Sn3WO6 in C2/c
functional: HSE06
remark: the crystal is unstable
energy required to liberate one O2 molecule: 4.84 eV per molecule

thortveitite-type In2Si2O7, species: O2
functional: r²SCAN
energy required to liberate one O2 molecule: 6.33 eV per molecule
mass of O2 liberated in step 1 per unit mass of starting material: 12.1 %